Computed values

Crystal & Space group & System & Theory & Remark & Result \\
\hline
vacancy-compensated Mg-substituted B1-Al$_{0.67}$Sc$_{0.33}$N (dopant cation fraction 6.25%, 2.08% of N sites empty) & - & cell and ions relaxed to zero stress, single Al$_{29}$Sc$_{16}$Mg$_{3}$N$_{47}$ SQS cell & r2SCAN & the same calculation in HSE06 missed its lab check & theoretical band gap E$_{g}$ (counting any defect levels) 1.2 eV \\
BaHg & No. 221 & after r2SCAN structural relaxation & r2SCAN & - & average carrier speed at the Fermi level 7.33 ×10⁵ m/s \\
pristine (100) surface of TiN & - & inhibitor layer of diethyl disulfide (bound by Et2S2 → 2 C2H5S*), grafting density 0.6 molecules/nm², 1.78 nm² simulation cell & r2SCAN+rVV10 & - & average length of the S–Ti bonds anchoring the molecules to the surface 2.64 Å; mean q$_{B}$ of the largest adsorbed fragment of each molecule -0.61 e; difference in cell dipole moment, inhibited minus uninhibited surface (positive if its positive end points outward) -0.48 e Å \\
YRh$_{2}$B$_{2}$C & No. 139 & after r2SCAN structural relaxation & LAK & - & ρλ along the a axis at constant λ 13.1 ×10⁻¹⁶ Ω m²; ρ₀λ product along c (constant mean free path approximation) 15.9 ×10⁻¹⁶ Ω m²; ρλ (constant λ, from direction-averaged σ) 13.9 ×10⁻¹⁶ Ω m² \\
ZrO$_{2}$:Sc,Mo (6.25 and 3.12 cat%, respectively) in the monoclinic P21/c phase & - & cell and ions relaxed to zero stress, single Zr$_{29}$Sc$_{2}$MoO$_{64}$ SQS cell & r2SCAN+rVV10 & - & effective coordination number (ECN) of O 3.4; average length of bonds to O 2.131 Å \\
AsEt3 adsorbed on hydroxylated α-Al2O3(0001), with 15.3 bridging OH per nm² & - & adsorbed as the whole molecule, 0.73 per square nanometre & r2SCAN+rVV10 & - & net atoms-in-molecules (Bader) charge on the adsorbate 0.04 e; change in vacuum level on adsorption -0.21 eV \\
amorphous Si$_{3}$N$_{4}$ bearing 4.3 NH$_{2}$ groups and 4.3 NH groups per square nanometer & - & C atom (bonded to 3 H and N; one of 6 alike) of intact adsorbed ZrCp(NMe2)3, surface coverage 0.86 nm⁻² & r2SCAN ΔSCF on r2SCAN+rVV10 geometries & its lab check passed, but had no case like this; one small patch, and a learned potential made the glass; the surface is metastable, as it has a lower form; partly dissociated, with a bond stretched by over 18%; a bond of the surface opens & C 1s core ionization energy (relative to the vacuum level of the surface with no adsorbate, calibrated using one experimental peak) 290.24 eV \\
Mo$_{80}$O$_{20}$ in amorphous form & - & melt-quench model & r2SCAN on PBEsol geometries & a learned potential made the glass & approximate relative weight of Mo states in the projected DOS at E$_{F}$ 97 %; approximate relative weight of O states in the projected DOS at E$_{F}$ 3 % \\
SiH$_{3}$F adsorption on Ni-terminated δ-Ni$_{2}$Si(100), axes ordered b < a < c & - & - & r2SCAN+rVV10//rev-vdW-DF2 & the same calculation in rev-vdW-DF2 missed its lab check on binding energies & ΔG of adsorption at 200 °C and a pressure of 10 Pa, harmonic adsorbate model -0.94 eV; ΔG of adsorption at 300 °C and a pressure of 10 Pa, harmonic adsorbate model -0.70 eV; ΔG of adsorption at 400 °C and a pressure of 10 Pa, harmonic adsorbate model -0.45 eV \\
Cd-alloyed SrTiO$_{3}$ perovskite with 1 Cd on the Sr sublattice per 8 formula units & - & stress-free, space group C2, pseudocubic axes a ≤ b ≤ c & r2SCAN+rVV10 & this method missed its lab check; functionals disagree on whether it's polar; the cell is polar, so this may be a frozen ferroelectric's response; omits the quantum motion that keeps real SrTiO3 non-polar & wavenumber of the soft transverse optical phonon polarised along a 55 cm^-1; wavenumber of the soft transverse optical phonon polarised along b 55 cm^-1; soft TO mode frequency for E ∥ c 55 cm^-1; fractional soft-mode contribution to ε$_{ion}$ along a 0.20; fraction of the b-axis ionic permittivity due to the soft mode 0.20; relative contribution of the soft mode to the lattice dielectric constant along c 0.41 \\
Li and V co-doped wurtzite AlN (4.17% and 4.17% of cation sites, respectively) & - & cell and ions relaxed to zero stress, single Al$_{44}$Li$_{2}$V$_{2}$N$_{48}$ SQS cell & r2SCAN+rVV10 & this method missed its lab check & electromechanical coupling coefficient k_t² 7.6 % \\
the reaction SiCl2F* → SiClF* + Cl* on Si-terminated C54-TiSi2(111) & - & - & r2SCAN+rVV10//rev-vdW-DF2 & not checked against measurements & ΔE$_{rxn}$ (species adsorbed separately) 0.16 eV \\
a-InGaZnO (In:Ga:Zn = 1:1:4) & - & O atom (bonded to 2 In and 1 Zn; 3.92 Å from the defect) at interstitial H (charge +1; as a hydroxyl; nearest metals Zn at 2.3 Å, Zn at 2.4 Å, Zn at 2.5 Å, Zn at 2.6 Å and In at 2.7 Å) & HSE06 on r2SCAN geometries & such values missed their lab check; a learned potential made the glass & oxygen-17 quadrupolar coupling C_Q 6.36 MHz \\
gas-phase dissociative electron attachment e⁻ + Mo(iPr)Cl5 → MoCl5 + iPr⁻ & - & - & PBE0-D3(BJ)//ωB97X-D3(BJ) & not checked against measurements & thermodynamic threshold energy at 0 K 0.83 eV \\
amorphous In-Ga-Zn oxide (In:Ga:Zn = 1:3:6) & - & Ga atom (bonded to 4 O; 3.84 Å from the defect) at an O vacancy (charge 0; the missing O was bonded to 1 Ga and 3 Zn; nearest metals Zn at 1.5 Å, Ga at 1.5 Å, Zn at 2.0 Å, Zn at 2.3 Å and Zn at 3.4 Å) & HSE06 on r2SCAN geometries & such values missed their lab check; a learned potential made the glass & ⁷¹Ga quadrupolar coupling constant C_Q 10.2 MHz \\
amorphous InGaZnO4 of low density (5.24 g/cm³) & - & O atom (neighbours Zn at 1.94 Å (which has 4 O), Zn at 1.96 Å (4 O), In at 2.00 Å (4 O); 3.72 Å from the defect) at an O vacancy (charge 0; the missing O was bonded to 1 In, 1 Ga and 1 Zn; nearest metals Zn at 1.7 Å, In at 1.7 Å, Ga at 2.8 Å, In at 3.1 Å and Ga at 3.3 Å) & HSE06 ΔSCF on r2SCAN geometries & not checked against measurements; a learned potential made the glass & core-electron binding energy shift ΔCEBE of O 1s from the O mean in the defect-free film -0.74 eV \\